With r²SCAN+SOC, we obtain for a neutral In antisite on the Pd site (next to 4 In and 8 Pd) in tetragonal HfPd<sub>6</sub>In (P4/mmm, tetragonal) (32 atoms per supercell, pure elements as reference) a formation energy E<sub>f</sub> of -0.01 eV.
With rVV10, we obtain for a neutral Se antisite on the S site (next to 1 Hf and 2 Pt) in monoclinic HfPt<sub>3</sub>S<sub>2</sub>Se<sub>6</sub> (Cm, monoclinic) (24 atoms per supercell, pure elements as reference) (remark: doubtful: it relaxed to a cell whose proportions differ from the given one's by over 8%) a formation energy E<sub>f</sub> of 0.35 eV.